Computed values

Formula & Case & Theory & Remark & Result \\
\hline
In-Ga-Zn oxide (amorphous, 5:1:6 metal atomic ratio) & O atom (neighbours Zn at 1.95 Å (which has 4 O), Zn at 1.98 Å (5 O), Zn at 2.03 Å (4 O), In at 2.17 Å (5 O); 2.93 Å from the defect) at an O vacancy (charge +1; the missing O was bonded to 1 In, 1 Ga and 2 Zn; nearest metals Ga at 1.6 Å, In at 2.1 Å, Zn at 2.2 Å, Zn at 2.9 Å and Zn at 2.9 Å) & LAK on r2SCAN geometries & a learned potential made the glass; it may ionize in a larger cell; this form is never the stable one in HSE06 & N_s↑ − N_s↓ in the atom's PAW sphere 0.006 electrons; p contribution to the atom's net spin in its projector augmented-wave (PAW) sphere 0.071 electrons \\
Ga-Zn-O in the amorphous phase (Ga:Zn at. ratio 5:1) & Ga atom (neighbours O at 1.82, 1.84, 1.89 and 1.90 Å; nearest metal Ga at 2.80 Å; 6.34 Å from the defect) at an O vacancy holding one H (charge 0; as H on metal; the missing O was bonded to 2 Ga and 2 Zn; nearest metals Zn at 1.8 Å, Ga at 1.9 Å, Zn at 2.2 Å, Ga at 2.3 Å and Ga at 3.2 Å) & HSE06 on r2SCAN geometries & a learned potential made the glass; this form is never the stable one in HSE06 & N_s↑ − N_s↓ in the atom's PAW sphere 0.002 electrons; p contribution to the atom's net spin in its projector augmented-wave (PAW) sphere 0.002 electrons; net spin of d character in the atom's projector augmented-wave sphere 0.001 electrons \\
amorphous In-Ga-Zn oxide (In:Ga:Zn = 1:3:2) & Ga atom (neighbours O at 1.85, 1.86 and 1.87 Å; nearest metal Zn at 2.74 Å; 2.48 Å from the defect) with the most spin in its sphere at an O vacancy holding one H (charge 0; as H on metal; the missing O was bonded to 3 Ga; nearest metals Ga at 1.9 Å, Ga at 1.9 Å, Ga at 2.5 Å, Ga at 3.3 Å and Ga at 3.3 Å) & DFT-r2SCAN & a learned potential made the glass; this form is never the stable one in HSE06 & N_s↑ − N_s↓ in the atom's PAW sphere 0.089 electrons; p contribution to the atom's net spin in its projector augmented-wave (PAW) sphere 0.098 electrons; net spin of d character in the atom's projector augmented-wave sphere 0.012 electrons \\
amorphous InGaZnO4 (a-InGaZnO4) & Zn atom (neighbours O at 1.81, 1.82 and 2.05 Å; nearest metal Ga at 2.94 Å; 2.38 Å from the defect) at an O vacancy (charge +1; the missing O was bonded to 2 Ga and 1 Zn; nearest metals Ga at 1.8 Å, Ga at 1.8 Å, Zn at 2.4 Å, Ga at 3.9 Å and In at 3.9 Å) & DFT-r2SCAN & a learned potential made the glass; this form is never the stable one in HSE06 & N_s↑ − N_s↓ in the atom's PAW sphere -0.002 electrons; p contribution to the atom's net spin in its projector augmented-wave (PAW) sphere 0.003 electrons; net spin of d character in the atom's projector augmented-wave sphere 0.008 electrons \\